{"formula": "CaMg2Cu4", "sg": "I4/mmm", "case": "neutral v_{Ca} center, 28-site supercell, all Δμ = 0 relative to the elemental phases", "xc": "r2SCAN+D3(BJ)-ATM", "formation energy [eV]": 2.96}
{"formula": "BaSr2Sc2O6", "sg": "I4/mmm", "case": "neutral Sr_{i} center, 33-site supercell, all Δμ = 0 relative to the elemental phases", "xc": "MACE-MPA-0 (machine-learned potential)", "formation energy [eV]": 4.42}
{"formula": "Y2ZnSb4", "sg": "P-4m2", "case": "neutral v_{Sb} center (site 2 of 3), 28-site supercell, all Δμ = 0 relative to the elemental phases", "xc": "PET-OMAD-S (machine-learned potential)", "formation energy [eV]": 0.98}
{"formula": "HPbOI", "sg": "C2/m", "case": "neutral F_{i} center, 32-site supercell, all Δμ = 0 relative to the elemental phases", "xc": "PET-MAD-S 1.6 (machine-learned potential)", "remark": "doubtful: it includes the strain energy of another functional's geometry", "formation energy [eV]": -1.17}
{"formula": "In5AlP4As2", "sg": "Pm", "case": "neutral Al-on-P antisite (site 4 of 4), 24-atom cell, from the pure elements", "xc": "r²SCAN", "remark": "doubtful", "formation energy [eV]": 3.07}
{"formula": "ZrSi3O8", "sg": "Cmmm", "case": "neutral v_{O} center (next to 3 Si), 24-site supercell, all Δμ = 0 relative to the elemental phases", "xc": "AM05", "formation energy [eV]": 5.98}
{"formula": "Ag4BiSb", "sg": "F-43m", "case": "neutral N_{i} center, 24-site supercell, all Δμ = 0 relative to the elemental phases", "xc": "r²SCAN", "formation energy [eV]": 1.98}
{"formula": "IrRh2NiAl4", "sg": "R-3m", "case": "neutral Ni-on-Ir antisite, 32-atom cell, from the pure elements", "xc": "SevenNet-l3i5 (machine-learned potential)", "formation energy [eV]": 0.46}
{"formula": "ScPdNi2", "sg": "P4/mmm", "case": "neutral v_{Ni} center, 32-site supercell, all Δμ = 0 relative to the elemental phases", "xc": "MACE-MPA-0 (machine-learned potential)", "formation energy [eV]": 1.13}
{"formula": "Sn3GeS3Se5", "sg": "P3m1", "case": "neutral Se vacancy (site 3 of 5), 48-atom cell, from the pure elements", "xc": "optB86b-vdW", "remark": "doubtful: it includes the strain energy of another functional's geometry", "formation energy [eV]": 1.28}
{"formula": "Sr2RhCoSi2", "sg": "P-4m2", "case": "neutral Co_{Si} center, 24-site supercell, all Δμ = 0 relative to the elemental phases", "xc": "r2SCAN+rVV10", "formation energy [eV]": 3.12}
{"formula": "Zr3GaC2", "sg": "P63/mmc", "case": "neutral Zr interstitial, 36-atom cell, from the pure elements", "xc": "HSE06", "remark": "doubtful: it includes the strain energy of another functional's geometry", "formation energy [eV]": 1.03}
{"formula": "BaAu2GaAl", "sg": "I-4m2", "case": "neutral H_{i} center, 25-site supercell, all Δμ = 0 relative to the elemental phases", "xc": "MACE-MPA-0 (machine-learned potential)", "formation energy [eV]": -0.10}
{"formula": "BaCoS2O8", "sg": "R-3", "case": "neutral v_{Co} center, 48-site supercell, all Δμ = 0 relative to the elemental phases", "xc": "r²SCAN", "remark": "doubtful", "formation energy [eV]": 4.72}
{"formula": "M-carbon (C)", "case": "neutral v_{C} center (site 4 of 4), 32-site supercell, all Δμ = 0 relative to the elemental phases", "xc": "AM05", "remark": "doubtful: it includes the strain energy of another functional's geometry", "formation energy [eV]": 6.76}
{"formula": "InAl7P3As5", "sg": "Cm", "case": "neutral P vacancy (next to 2 Al and 2 In), 48-atom cell, from the pure elements", "xc": "r2SCAN+D3(BJ)", "remark": "doubtful: it includes the strain energy of another functional's geometry", "formation energy [eV]": 3.66}
{"formula": "MnFeAl2", "sg": "I-4m2", "case": "neutral Fe_{Mn} center, 36-site supercell, all Δμ = 0 relative to the elemental phases", "xc": "GGA-PBEsol", "formation energy [eV]": -0.23}
{"formula": "Ca2Pd3Au", "sg": "R-3m", "case": "neutral C interstitial, 24-atom cell, from the pure elements", "xc": "GGA-PBEsol", "formation energy [eV]": 2.19}
{"formula": "Ba2MgSeO6", "sg": "Fm-3m", "case": "neutral O vacancy, 40-atom cell, from the pure elements", "xc": "r2SCAN+D3(BJ)", "formation energy [eV]": 2.61}
{"formula": "P2S7", "sg": "P-1", "case": "neutral v_{P} center (site 1 of 2), supercell of 36 atoms, under phosphorus-rich conditions", "xc": "vdW-DF-C09", "formation energy [eV]": 1.71}
{"formula": "MgCd2Te3", "sg": "P3m1", "case": "neutral Li_{i} center, 36-site supercell, all Δμ = 0 relative to the elemental phases", "xc": "GGA-PBEsol", "formation energy [eV]": 0.16}
{"formula": "Mg3PdGa2Al3", "sg": "P31m", "case": "neutral v_{Al} center, 27-site supercell, all Δμ = 0 relative to the elemental phases", "xc": "MACE-MPA-0 (machine-learned potential)", "formation energy [eV]": 1.25}
{"formula": "Nb14WPt", "sg": "Cmmm", "case": "neutral C interstitial, 32-atom cell, from the pure elements", "xc": "r2SCAN+D3(BJ)", "formation energy [eV]": -0.52}
{"formula": "Ba4RhO", "sg": "P2/m", "case": "neutral Rh interstitial, 24-atom cell, from the pure elements", "xc": "r²SCAN", "formation energy [eV]": 0.10}
{"formula": "Sc2MoGa5", "sg": "I4mm", "case": "neutral Sc vacancy, 32-atom cell, from the pure elements", "xc": "N12", "remark": "doubtful: it includes the strain energy of another functional's geometry", "formation energy [eV]": 2.25}
{"formula": "Ra2MgSb2", "sg": "Ibam", "case": "neutral v_{Sb} center, 30-site supercell, all Δμ = 0 relative to the elemental phases", "xc": "TPSS", "remark": "doubtful: it includes the strain energy of another functional's geometry", "formation energy [eV]": 3.27}
{"formula": "Hf2SnS4Se2", "sg": "Cm", "case": "neutral v_{Hf} center (site 1 of 2), 27-site supercell, all Δμ = 0 relative to the elemental phases", "xc": "LDA", "remark": "doubtful: it includes the strain energy of another functional's geometry", "formation energy [eV]": 7.56}
{"formula": "Ti2InS", "sg": "R3m", "case": "neutral In vacancy, 28-atom cell, from the pure elements", "xc": "GGA-PBEsol", "formation energy [eV]": 2.48}
{"formula": "ordered Zr1.5Ti1.5TaSi4", "sg": "Pm", "case": "neutral v_{Ti} center (site 2 of 3), 32-site supercell, all Δμ = 0 relative to the elemental phases", "xc": "r²SCAN", "formation energy [eV]": 2.86}
{"formula": "CrPd5Te", "sg": "P4/mmm", "case": "neutral v_{Te} center, 28-site supercell, all Δμ = 0 relative to the elemental phases", "xc": "MACE-MPA-0 (machine-learned potential)", "remark": "not the ground state", "formation energy [eV]": 2.35}
{"formula": "Ge10SiC", "sg": "Cm", "case": "neutral Si_{i} center, 36-site supercell, all Δμ = 0 relative to the elemental phases", "xc": "r²SCAN", "formation energy [eV]": 0.88}
{"formula": "Cs2NaNbOF5", "sg": "I4mm", "case": "neutral v_{F} center (next to 1 Na and 1 Nb), 30-site supercell, all Δμ = 0 relative to the elemental phases", "xc": "GGA-PBEsol", "formation energy [eV]": 6.44}